{"compound": "CsNiI3 (cesium nickel iodide)", "space_group": "P6_3/mmc, No. 194", "system": "(10-10) face, film thickness 13.7 Å", "method": "r²SCAN", "remark": "not the ground state", "EA [eV]": 3.66}